{"compound": "BaAg2Br8", "space_group": "I422", "system": "uniaxially strained by +2% along [110]", "method": "SOGGA", "remark": "without LO-TO splitting", "top optical phonon [cm-1]": 215}
{"compound": "PbAl2S4", "space_group": "I422", "method": "PET-OMat-S (machine-learned potential)", "elastic constant C44 [GPa]": 12.42, "Poisson's ratio (Hill average)": 0.312, "longitudinal speed of sound in a polycrystal [km/s]": 3.889, "transverse speed of sound in a polycrystal [km/s]": 2.031, "elastic Debye temperature [K]": 235.4}
{"compound": "ordered Si1.5Ge0.5C", "space_group": "I-4m2", "method": "N12", "volume [Å³/atom]": 12.6}
{"compound": "Li5Zn4", "space_group": "P-3m1", "method": "DFT-PBEsol", "bulk modulus [GPa]": 41}
{"compound": "La2Pb2SO3Cl2", "space_group": "Pm", "method": "HSE12", "calculated band gap [eV]": 3.93}
{"compound": "L12-ordered NiPt3", "method": "DFT (r2SCAN)", "remark": "without LO-TO splitting", "top optical phonon [cm-1]": 201}
{"compound": "Ba2IrZnO6", "space_group": "Fm-3m", "system": "at 6 GPa", "method": "MACE-MPA-0 (machine-learned potential)", "remark": "not the ground state; without LO-TO splitting", "top optical phonon [cm-1]": 694}
{"compound": "γ′-TiCo3", "system": "+2.4% (110) biaxial strain", "method": "DFT (r2SCAN)", "remark": "doubtful; without LO-TO splitting", "top optical phonon [cm-1]": 290}
{"compound": "CdZnTe2", "space_group": "Pmm2", "method": "RS-DDH", "calculated band gap [eV]": 1.69}
{"compound": "Sr2MoWO6", "space_group": "P-1", "method": "hybrid DFT (HSE06)", "density of states within about 0.2 eV of the Fermi level [states/eV per atom]": 0.326}
{"compound": "ordered Ga0.5Al0.5P0.75Sb0.25", "space_group": "C2", "method": "PET-OMAD-S (machine-learned potential)", "shear modulus (Hill average) [GPa]": 40.57, "Young's modulus (Hill average) [GPa]": 102.5, "Poisson's ratio (Hill average)": 0.263, "Vickers hardness (empirical estimate) [GPa]": 6.126, "longitudinal speed of sound in a polycrystal [km/s]": 5.737, "transverse speed of sound in a polycrystal [km/s]": 3.254}
{"compound": "CuNiGe3O8", "space_group": "Cm", "method": "DFT-PBEsol", "volume [Å³/atom]": 10.3}
{"compound": "NbAgCu4", "space_group": "F-43m", "method": "PET-OMat-S (machine-learned potential)", "lowest optical phonon at the zone centre (negative if imaginary) [cm⁻¹]": 91.16}
{"compound": "NaInSiF6", "space_group": "P312", "method": "DFT (r2SCAN)", "remark": "without LO-TO splitting", "top optical phonon [cm-1]": 698}
{"compound": "Hf2GeN", "space_group": "P63/mmc", "system": "-1.2% biaxial strain in the (0001) plane", "method": "DFT (r2SCAN)", "strain normal to the (0001) plane [%]": 1.323}
{"compound": "Sc2AlN", "space_group": "P6_3/mmc", "method": "MACE-MPA-0 (machine-learned potential)", "volume [Å³/atom]": 15.9}
{"compound": "In3Ga2B2N7", "space_group": "R3m", "method": "DFT (r2SCAN)", "remark": "without LO-TO splitting", "top optical phonon [cm-1]": 1237}
{"compound": "Ag2SnTe3", "space_group": "Imm2", "method": "DFT (LDA)", "density of states within about 0.2 eV of the Fermi level [states/eV per atom]": 0.158}
{"compound": "ordered Hg0.75Zn0.25S0.25Te0.75", "space_group": "R3m", "method": "DFT (LDA)", "elastic constant C44 [GPa]": 11.72, "Poisson's ratio (Hill average)": 0.363, "longitudinal speed of sound in a polycrystal [km/s]": 3.079, "transverse speed of sound in a polycrystal [km/s]": 1.427, "elastic Debye temperature [K]": 154.6}
{"compound": "AgF", "space_group": "P6_3/mmc", "system": "-1.2% (0001) biaxial strain", "method": "DFT (LDA)", "remark": "doubtful: it relaxed to a cell whose proportions differ from the given one's by over 8%", "density of states within about 0.2 eV of the Fermi level [states/eV per atom]": 0.267, "mean Fermi velocity [10⁵ m/s]": 1.492, "energy relative to the unstrained cell [meV/atom]": 1.535, "mean in-plane stress, positive in tension [GPa]": -1.248}
{"compound": "NbTi5C6", "space_group": "P-3m1", "method": "hybrid DFT (HSE06)", "bulk modulus [GPa]": 285}
{"compound": "Ge2SnS2Se4", "space_group": "P3m1", "method": "HSE06+D3(BJ)", "volume [Å³/atom]": 21.6}
{"compound": "AgCuIn2Te4", "space_group": "I-4", "system": "at 4 GPa", "method": "hybrid DFT (HSE06)", "lowest optical phonon at the zone centre (negative if imaginary) [cm⁻¹]": 32.40}
{"compound": "Ga2Al2N3P", "space_group": "P3m1", "system": "-0.8% (0001) biaxial strain", "method": "DFT-PBEsol", "volume [Å³/atom]": 12.6}